Calculated properties

Calculations on monoclinic Ta2 Te1 (C2/m, No. 12) with r2SCAN yield a 400–700 nm absorption cross section per volume of a sphere in water in the small-particle limit of 13 μm²/μm³ and a 700–1350 nm absorption cross section per volume of a sphere in water in the small-particle limit of 4.8 μm²/μm³.
Calculations on hexagonal Ca1 Ga2 Rh3 (P6/mmm, No. 191) with r2SCAN yield a 400–700 nm absorption cross section per volume of a sphere in water in the small-particle limit of 23 μm²/μm³ and a 700–1350 nm absorption cross section per volume of a sphere in water in the small-particle limit of 4.9 μm²/μm³.
With r2SCAN, we obtain for orthorhombic In9 Sn2 Sr3 (Immm, No. 71) a 400–700 nm absorption cross section per volume of a sphere in water in the small-particle limit of 12 μm²/μm³ and a 700–1350 nm absorption cross section per volume of a sphere in water in the small-particle limit of 4.0 μm²/μm³.
With r2SCAN, we obtain for tetragonal Co1 Pd1 Ti2 (P4/mmm, No. 123) a 400–700 nm absorption cross section per volume of a sphere in water in the small-particle limit of 13 μm²/μm³ and a 700–1350 nm absorption cross section per volume of a sphere in water in the small-particle limit of 7.3 μm²/μm³.